According to DFT-r2SCAN, V3CrGa2C2 [P3m1] has a stiffness matrix element C11 of 328 GPa, a stiffness matrix element C12 of 70.9 GPa, a stiffness matrix element C13 of 106 GPa, a stiffness matrix element C33 of 298 GPa, a stiffness matrix element C44 of 138 GPa and a stiffness matrix element C14 of 4.6 GPa.

At the r²SCAN+rVV10 shifted to the HSE06 gap level, the rubidium scandium plutonium sulfide Rb3Sc2PuS6 [C2/m] shows a static index of refraction (electronic only) of 2.18, a high-frequency dielectric constant ε∞ of 4.74, a refractive index at 589 nm of 2.29, an optical anisotropy Δn in the long-wavelength limit of 0.162, a birefringence Δn at 589 nm of 0.225 and a direct absorption edge (α = 1 μm⁻¹) of 2.65 eV.

According to DFT-r2SCAN, IrGaSn [I4/mmm] has a minimum iridium–gallium bond distance d_min of 2.59 Å and a minimum iridium–tin bond distance d_min of 2.74 Å.

At the r²SCAN+rVV10 level, the lanthanum yttrium telluride LaY5Te6 [C2/m] shows an E_form of -1.59 eV atom⁻¹.

At the DFT-r2SCAN level, TiCuSi2 [P4/nmm] shows a minimum copper–silicon bond distance d_min of 2.39 Å, a nearest-neighbour Si–Si distance of 2.53 Å and a minimum titanium–silicon bond distance d_min of 2.62 Å.

At the DFT-r2SCAN level, the Ta-W-Ir compound Ta3W2Ir [P4/mmm] shows an unscreened plasma energy of the conduction electrons of 4.92 eV, a minimum unscreened ħω_p over polarizations of 4.45 eV, a −Re(ε)/Im(ε) at a wavelength of 633 nm of 0.10, a fraction of incident sunlight absorbed by an opaque specimen of 36 %, a visible transmittance T_vis at a film thickness of 10 nm of 16 % and a hyperbolic bandwidth of 0.00 eV.

According to r²SCAN+rVV10, the sodium silver titanium sulfide Na2Ag2TiS4 [I-42m] has an average volume per atom of 24.2 Å^3/atom.

According to r²SCAN+rVV10, Tl2CaPaTe4 [P2/m] has an absolute value of the spin moment μS at the Pa site (SOC included) of 0.84 Bohr magnetons.

According to r²SCAN+rVV10, the sodium silver ruthenium bromide NaAgRuBr6 [P-31c] has a hull distance of 31 meV per atom, a cohesive energy of the solid of 2.87 eV atom⁻¹ and a density ρ of 4.93 g/cm^3.

At the DFT-r2SCAN level, LaZnAlGe2 [P3m1] shows a shear modulus of elasticity of 36.0 GPa, a modulus of elasticity in tension of 92.8 GPa, a Poisson ratio of 0.29, a density ρ of 5.61 g/cm^3, a bulk modulus B of 73.3 GPa and a universal anisotropy index A^U of 2.0.

At the DFT-r2SCAN level, the La-Zr-Zn compound La3ZrZn4 [P4/mmm] shows a number of 3d electrons per zinc atom in filled states of 9.9 and a zinc 3d band centre (filled states only, Fermi level at zero) of -7.24 eV.

At the r²SCAN+U level, Li2Mn(CO3)(SO4) [P2_1/m] shows a valence-band hole effective mass at an angle of 5° to c of 18 m0.

At the DFT-r2SCAN level, the silver plutonium ruthenium oxide AgPuRuO6 [C2/c] shows an electronic density of states N(EF) with SO coupling of 0.13 per eV per atom.

According to DFT-r2SCAN, the nickel aluminum germanide Ni15Al4Ge [P4/mmm] has a ρ × λ (worst axis) of 21.6 ×10⁻¹⁶ Ω m² and a transport spin polarisation of 12 %.

At the DFT-r2SCAN level, the Ir-Pd-Al compound IrPd2Al8 [C2/m] shows an Im ε_inter at ħω = 3 eV of 17 and an Im ε_inter at ħω = 5 eV of 7.7.

At the r²SCAN shifted to the HSE06 gap with spin–orbit coupling level, the Rb-Na-Ga-Bi compound Rb2NaGaBi2 [Ibam] shows a refractive index at 589 nm for light polarized along a of 2.82, a n (E ∥ b, λ = 589 nm) of 3.16 and a refractive index along the c axis at 589 nm of 3.52.

At the DFT-r2SCAN level, La3Pd2Cu [P21/m] shows a number of 3d electrons per copper atom in filled states of 9.7 and a copper 3d band centre (filled states only, Fermi level at zero) of -3.11 eV.

At the DFT-r2SCAN level, the Sr-Ag-Ga compound Sr3Ag3Ga [C2/m] shows a density of states at the Fermi level of 0.64 per eV per atom.

At the r²SCAN+U+rVV10 level, K2VBr5 [C2] shows a hull distance of 64 meV per atom and a density ρ of 3.09 g/cm^3.

At the DFT-r2SCAN level, VW2Al [Ama2] shows an electric field gradient Vzz at V of -0.99 ×10²¹ V/m², an EFG asymmetry parameter η at the V site of 0.44, a magnitude of CQ(V) of 1.25 MHz, a max. NQR freq. (V) of 0.263 MHz, an electric field gradient Vzz at Al of -0.49 ×10²¹ V/m² and an EFG asymmetry parameter η at the Al site of 0.90.

At the DFT-r2SCAN level, RbB3O5 [C2/c] shows an electron effective mass for density of states calculations of 0.57 m0, an effective density of states at the conduction band edge at room temperature of 1.1e+19 cm⁻³, an E_CB2 − E_CB1 of 0.93 eV, a hole effective mass of 4.3 m0, a density of states effective mass of holes of 5.3 m0 and an effective valence band density of states (300 K) of 3e+20 cm⁻³.

At the DFT-r2SCAN level, the Ti-Au-Ga compound Ti3Au2Ga [P4/mmm] shows a Ga atomic magnetic moment μ(Ga) of -0.05 Bohr magnetons.

At the DFT-r2SCAN level, the La-Hf-Pd compound La3HfPd12 [P4/mmm] shows a La-5d N(EF) per eV per La atom of 0.30, a La-4f N(EF) per eV per La atom of 0.029, a Hf-5d N(EF) per eV per Hf atom of 0.31 and a Pd-4d N(EF) per eV per Pd atom of 0.043.

At the r²SCAN+rVV10 level, Rb4HI3 [P2/c] shows a mean net atomic charge of Rb from Bader analysis of 0.81 e, a mean net atomic charge of H from Bader analysis of -0.80 e and a mean net atomic charge of I from Bader analysis of -0.82 e.

According to DFT-r2SCAN, RhSn [P63/mmc] (remark: metallic, and in good metals electrons carry most of the heat) has a K/μ of 3.12, a longitudinal wave velocity of 4.67 km/s, a transverse wave speed cT of 2.21 km/s, an average speed of sound of 2.49 km/s, a characteristic Debye temperature Θ of 277 K and a minimum lattice thermal conductivity of 0.71 W/m·K.

According to DFT-r2SCAN, GeSiO4 [P3121] has a stiffness matrix element C11 of 73.8 GPa, a stiffness matrix element C12 of 20.8 GPa, a stiffness matrix element C13 of 22.6 GPa, a stiffness matrix element C33 of 113 GPa, a stiffness matrix element C44 of 47.0 GPa and a stiffness matrix element C14 of 6.7 GPa.

According to DFT-r2SCAN, the hafnium palladium copper arsenide Hf3Pd2Cu2As4 [Pm] has a ρ × λ (worst axis) of 36.5 ×10⁻¹⁶ Ω m².

According to r²SCAN+rVV10, Bi2TeSe2 [Immm] has an electron effective mass along b of 0.046 m0, an effective mass of electrons along the crystallographic c axis of 0.45 m0 and an electron effective mass along [100] of 0.46 m0.

According to DFT-HSE06, C10H8N2O8Se2V2 [P-1] has a theoretical direct band gap of 3.07 eV.

According to r²SCAN+U, 1:2 ordered perovskite Ba3CoNb2O9 has a hull distance of 0.0 meV per atom and a density ρ of 6.45 g/cm^3.

At the r²SCAN+rVV10 level, MnH2Te2 [C2/m] shows a magnitude of CQ(H) of 0.223 MHz, a max. NQR freq. (H) of 0.167 MHz, an electric field gradient Vzz at Te of -12.0 ×10²¹ V/m² and an EFG asymmetry parameter η at the Te site of 0.08.

At the r²SCAN+rVV10 level, the potassium thallium plutonium bromide KTlPu2Br8 [P2/m] shows a hull distance of 88 meV per atom, a cohesive energy of the solid of 3.60 eV atom⁻¹, a density ρ of 5.08 g/cm^3 and a SOC-corrected formation energy of -1.689 eV atom⁻¹.